Simulation summary

neutral V atom interacting with a neutral Ag atom in vacuum, state: lowest found, energy reference: free atoms
functional: scalar-relativistic LDA
remark: not checked against measurements
interaction energy (0.25 Å apart): 11002.6 eV
interaction energy (0.3 Å apart): 7147.1 eV
interaction energy (0.35 Å apart): 4799.2 eV
interaction energy (0.4 Å apart): 3351.6 eV
interaction energy (0.45 Å apart): 2409.3 eV
interaction energy (0.5 Å apart): 1779.3 eV